compound  symmetry  case  method  remark  result  experiment
ThFe₂GeSi  #107  -  r2SCAN  -  volume 17.0 Å³ per atom  -
Sc₂SnS₄  #10  -  r2SCAN+rVV10  -  volume 22.7 Å³ per atom  -
Cu₂Mn₃Se₄  #215  -  r2SCAN  -  theoretical band gap 0.86 eV  -
CuAuCrO₅  #36  -  r2SCAN+U  -  density 5.44 g/cm³; energy above competing phases 155 meV/atom  -
AcCoO₃  #221  -  r2SCAN  the crystal is unstable  energy to give off O2 4.77 eV per molecule  -
B20 MnSi  P213  -  r2SCAN  -  density 5.83 g/cm³; energy above competing phases -11 meV/atom; cohesive energy 4.28 eV/atom; states at Fermi level 0.25 per eV per atom  density = 5.98 g/cm³ (cubic)
B4C  R-3m  (10-10) surface  r2SCAN  perhaps lowered by a distortion  surface energy 0.08 J/m²  -
Al2GeS  I-42d  (110) surface  r2SCAN+rVV10  -  surface energy 0.89 J/m²  -
NaCdInBi2  P2/m  (201) surface  r2SCAN+rVV10  -  surface energy 0.38 J/m²  -
chalcopyrite BeSiN2  I-42d  (112) surface  r2SCAN  -  surface energy 3.39 J/m²  -
ZrWS5  Pc  -  r2SCAN+rVV10  -  theoretical band gap 1.01 eV  -
YNiB  P63/mmc  no spin  r2SCAN  -  volume 14.7 Å³ per atom  -
AlHf2O3  P21/c  -  r2SCAN  -  density 8.71 g/cm³; energy above competing phases 201 meV/atom; cohesive energy 6.92 eV/atom; states at Fermi level 0.22 per eV per atom  -
MnPt2AsF3  P-1  -  r2SCAN+rVV10  -  net magnetic moment 0.00 μB per atom  -
Al₂ZrO₅  #2  -  AFQMC on cohesion (against r2SCAN)  -  correction by AFQMC to the cohesive energy 0.03 eV per atom  -
MnRhZrO₅  #14  -  r2SCAN+U  -  volume 10.8 Å³ per atom  -